{"formula": "Pd5Se", "sg": "C2/m", "xc": "optB86b-vdW", "D(E) averaged from about 0.2 eV below to about 0.2 eV above E_F [states/eV per atom]": 0.773}
{"formula": "Au4Cu3Zn", "sg": "C2/m", "case": "Cd dopant on a Cu site (next to 8 Au and 4 Zn), substitution level 1/12", "xc": "BEEF-vdW", "remark": "doubtful: it includes the strain energy of another functional's geometry", "energy of substitution [eV]": 0.07}
{"formula": "Nb3Ni8Rh4W", "sg": "I4/mmm", "xc": "MACE-MPA-0 (machine-learned potential)", "formation energy per atom [eV atom⁻¹]": -0.29}
{"formula": "ordered InAs0.25Sb0.75", "sg": "P3m1", "case": "neutral In antisite on the Sb site (site 1 of 3), cell size N_atoms = 32", "xc": "DFT-r2SCAN", "D(E) averaged from about 0.4 eV below to about 0.4 eV above E_F [states/eV per atom]": 0.165}
{"formula": "Al3Ti", "sg": "R-3m", "case": "neutral Ti vacancy defect, cell size N_atoms = 36", "xc": "DFT-r2SCAN", "average outward breathing displacement of the defect's nearest neighbours [Å]": 0.024, "greatest distance moved by any host atom [Å]": 0.071}
{"formula": "ZrCuGa", "sg": "Pnma", "case": "(100) surface, 6.5 Å film", "xc": "DFT-PBEsol", "D(E) averaged from about 0.2 eV below to about 0.2 eV above E_F [states/eV per atom]": 1.053}
{"formula": "hexagonal OZr", "sg": "P-62m", "xc": "DFT-HSE06", "D(E) averaged from about 0.4 eV below to about 0.4 eV above E_F [states/eV per atom]": 0.026}
{"formula": "RuTa11", "sg": "Immm", "case": "(0 0 1) surface, 13.7 Å thick", "xc": "DFT-r2SCAN", "avg. NN distance r_NN [Å]": 2.766, "film thickness (nucleus to nucleus) [Å]": 11.48, "shortest nearest-neighbor distance [Å]": 2.689}
{"formula": "AsCSc3", "sg": "Cmcm", "xc": "DFT-r2SCAN", "formation energy per atom [eV atom⁻¹]": -1.06}
{"formula": "y-O7Si2Y2", "case": "Cd dopant on an Y site, substitution level 1/8", "xc": "GAM", "remark": "doubtful: it includes the strain energy of another functional's geometry", "energy of substitution [eV]": 7.82}
{"formula": "Co3Ga3Ge", "sg": "R-3m", "case": "neutral Ga vacancy defect, pure-element reservoirs, 28-atom supercell", "xc": "DFT-r2SCAN", "formation enthalpy [eV]": 1.51}
{"formula": "Pb7SnS6Se2", "sg": "P2/m", "xc": "DFT-HSE06", "calculated widest band gap in the vicinity of the Fermi level [eV]": 0.555, "calculated occupied-unoccupied gap [eV]": 0.555}